Compound, Space group, Method, Result
monoclinic KTi2Br6, C2/m, r²SCAN+U+rVV10 shifted to the HSE06 gap, zero-frequency electronic refractive index 2.28; electronic part of the relative permittivity (ε_el) 5.19; refractive index at 589 nm 1.80; Δn(λ → ∞) 1.037; double refraction for 589 nm light 0.412; direct absorption edge (α = 1 μm⁻¹) 0.80 eV
SrCuScTe3, P21/m, r²SCAN+rVV10 shifted to the HSE06 gap, calculated excess of the optical onset over the energy gap 0.56 eV; direct absorption edge (α = 10 μm⁻¹) 2.18 eV; absorption coefficient at 589 nm from direct transitions 6.8 per μm; maximum theoretical PV efficiency for a 0.5-micrometer-thick absorber (direct absorption only) 16.8 %